Simulation summary

gaseous Ru(CO)2(CNMe), name: dicarbonyl(methyl isocyanide)ruthenium by ωB97M-V without VV10//ωB97X-D3(BJ) => μ_tot 7.26 D